Calculated properties

When Al5N3As2 (Cm) is calculated with MACE-MPA-0 (machine-learned potential), the bulk elastic modulus is 130 GPa.
When orthorhombic PdK2O2 (Immm, #71) is calculated with BEEF-vdW, the bulk elastic modulus is 51 GPa.